DFT results

Task: estimate the r2SCAN+DMFT at 600 K with no U on the anions result for the magnesium vanadium oxide Mg₃VO₄ (P2/c, monoclinic).
Answer: threshold energy hν for an absorption coefficient of 5 per μm (insulator, DMFT) 4.4 eV, DMFT-calculated solar absorptivity at a film thickness of 200 nm 2 %, DMFT absorption coefficient at 633 nm 0.0 per μm, R(633 nm) from DMFT 9 % and paramagnetic band gap in the DMFT optical calculation 2.5 eV

Task: estimate the r²SCAN result for the (010) face of titanium tin oxide Ti₃SnO₈ (Immm, orthorhombic).
Answer: E_vac − E_VBM 8.00 eV

Q: What does r2SCAN+rVV10 give for aluminum nitride (temperature: 300, grain: 20)?
A: The r2SCAN-BTE phonon thermal conductivity at 300 K, maximised over all directions is 359.45 W m⁻¹ K⁻¹, the κ_L (avg., isotopically pure, 300 K, r2SCAN-BTE) is 346.82 W m⁻¹ K⁻¹, the four-phonon scattering rate of heat-carrying phonons normalized to their total rate at 300 K (Boltzmann equation, r2SCAN functional) is 2.1 %, the MFP below which phonons contribute 50% of κ_lat at 300 K (r²SCAN, BTE) is 279.5 nm, the lattice contribution to the thermal conductivity along a at 300 K (Boltzmann transport, r2SCAN functional) is 359.45 W m⁻¹ K⁻¹ and the κ_lat,b (300 K, BTE, r2SCAN) is 359.45 W m⁻¹ K⁻¹.
As measured, AlN (P63mc) has a thermal conductivity of 180 W/(m K) (ceramic, sintered).

Task: estimate the r²SCAN result for Tl₂GaSn(AsO₄)₃ (P2₁3, cubic) (temperature: 300).
Answer: lattice contribution to the c-axis thermal conductivity at 300 K from Boltzmann transport theory at the r2SCAN level 1.06 W m⁻¹ K⁻¹

Q: What does derived from displacements and Berry phases for the dielectric response (r2SCAN) give for the calcium ruthenium oxide Ca₂Ru₂O₇ (Ima2, orthorhombic)?
A: The average frequency of the IR-active modes is 159 cm⁻¹.

Task: estimate the r2SCAN+U result for wolframite-type manganese molybdate.
Answer: bulk modulus B 129 GPa

Q: What does r²SCAN give for LiBe₂BO₄ (Pmn2₁, orthorhombic) (temperature: 300)?
A: The r2SCAN-BTE phonon thermal conductivity at 300 K, maximised over all directions is 76.26 W m⁻¹ K⁻¹, the κ_L (avg., isotopically pure, 300 K, r2SCAN-BTE) is 70.23 W m⁻¹ K⁻¹, the four-phonon scattering rate of heat-carrying phonons normalized to their total rate at 300 K (Boltzmann equation, r2SCAN functional) is 2.8 %, the MFP below which phonons contribute 50% of κ_lat at 300 K (r²SCAN, BTE) is 119.5 nm, the lattice contribution to the thermal conductivity along a at 300 K (Boltzmann transport, r2SCAN functional) is 64.78 W m⁻¹ K⁻¹ and the κ_lat,b (300 K, BTE, r2SCAN) is 62.54 W m⁻¹ K⁻¹.

Task: estimate the DD-r2SCANH with spin-orbit coupling result for CdGa₂SiP₄ (P4̄2m, tetragonal).
Answer: calculated band-gap energy 1.49 eV